{"compound": "In5As2Sb3", "space_group": "I-4m2, #119", "method": "r2SCAN", "mean atomic volume [Å3/atom]": 32.4}
{"compound": "MgTiZn6", "space_group": "P4/mmm", "method": "PET-OMat-S (machine-learned potential)", "mean atomic volume [Å3/atom]": 15.7}
{"compound": "calcium tin arsenide Ca4SnAs", "space_group": "P4/mmm, #123", "method": "r²SCAN+D3(BJ)", "mean atomic volume [Å3/atom]": 31.2}
{"compound": "silver zinc oxide Ag2ZnO2", "space_group": "Ibam, #72", "method": "PBEsol", "mean atomic volume [Å3/atom]": 17.2}